{"compound": "Ba2 O4 V1", "space_group": "No. 14", "method": "DFT-r2SCAN", "largest atomic spin magnetic moment [Bohr magnetons]": 0.725}
{"compound": "S3 Te1 W2", "space_group": "No. 156", "system": "substitutional arsenic on the sulfur site (As_S) (site 2 of 6), 1 in every 18 substituted", "method": "r²SCAN+D3(BJ)", "cell length a [Å]": 3.265, "c-axis lattice parameter [Å]": 25.37, "average distance from the impurity site to the 3 nearest atoms [Å]": 2.539, "ΔV/V (per-atom volumes) [%]": -0.253}
{"compound": "P1 S1 Se2 Y4", "space_group": "No. 10", "system": "substitutional bromine on the sulfur site (Br_S), 1 in every 4 substituted", "method": "SevenNet-l3i5 (machine-learned potential)", "ΔE_sub [eV]": 1.95}
{"compound": "Au1 Cu1 Zr1", "space_group": "No. 187", "method": "MACE-MPA-0 (machine-learned potential)", "lowest q = 0 optical phonon frequency ν_opt (minus sign if imaginary) [cm⁻¹]": 76.51}